Computed values

## WVS₄ (No. 187), Fe_V, 1 in 4
rev-vdW-DF2 results
density of states within about 0.4 eV of the Fermi level: 0.188 states/eV per atom
net spin moment of the cell: 0.003 μB
largest spin moment on one atom: 0.001 μB

## TaSn3SSe7 (Pm), neutral O interstitial, 24-atom cell
r2SCAN+D3(BJ) results
density of states within about 0.4 eV of the Fermi level: 0.169 states/eV per atom

## TaWGeSi₃ (No. 99), V_Si⁰ (next to 1 Ge, 4 Si, 1 Ta and 4 W), 24-atom cell
r2SCAN meta-GGA results
density of states within about 0.4 eV of the Fermi level: 0.334 states/eV per atom

## Y₄SiSbTe₂ (No. 10), V_Te⁰ (site 1 of 2), 32-atom cell
r2SCAN meta-GGA results
density of states within about 0.4 eV of the Fermi level: 0.318 states/eV per atom

## Ta₂V₂GeSi (No. 99)
GGA-PBEsol results
density of states within about 0.4 eV of the Fermi level: 0.562 states/eV per atom

## Ba2Au4Ga3Sn (C222), In substituting for Au (site 2 of 3), 1 in 12
GGA-PBEsol results
density of states within about 0.4 eV of the Fermi level: 0.487 states/eV per atom

## YAuSi (No. 186), Zr_Y, 1 in 8
HSE06 hybrid DFT results
density of states within about 0.4 eV of the Fermi level: 0.350 states/eV per atom

## AuAs₂F₁₂ (No. 2), Se_F (site 5 of 6), 1 in 24
OFR2 results
density of states within about 0.4 eV of the Fermi level: 0.147 states/eV per atom